Q: What does derived from DFT (r2SCAN) give for NiPtS2 [Pmna]?
A: The r2SCAN mean-field band gap underlying one-shot GW is 0.15 eV.